At the HSE06 hybrid DFT level, trigonal Al₂WO₆ (P-31m) shows a formation energy per atom of -2.63 eV atom⁻¹. According to GFN1-xTB (tight binding), hexagonal SnSi₃ (P-6m2) (uniaxial strain ε = +0.5% along [0001]) has a volume of 24.3 Å³/atom. At the HSE06 hybrid DFT level, hexagonal Zn₂C (P6₃/mmc) shows a lowest zone-center optical phonon frequency (negative if imaginary) of -34.60 cm^-1. At the r2SCAN meta-GGA level, TiO2(B) (C2/m) (-0.5% uniaxial strain along [010]) shows an E_strain of 0.229 meV/atom and a uniaxial stress (+ tensile, − compressive) of -1.247 GPa. According to DFT (PBEsol), tetragonal Y₃Rh₂Ag (P4/mmm) (biaxially strained by +1.5% in the (001) plane) has an εzz (z normal to the (001) plane) of -1.959 %. At the r2SCAN meta-GGA level, orthorhombic HgZn₂S₃ (Imm2) shows a formation energy per atom of -0.71 eV atom⁻¹. According to r2SCAN meta-GGA, triclinic ZnInGaTe₂S₂ (P1) has a volume of 27.3 Å³/atom. At the HSE06 hybrid DFT level, tetragonal ZnHgTe₂ (P-4m2) shows a calculated minimum vertical band gap of 0.939 eV.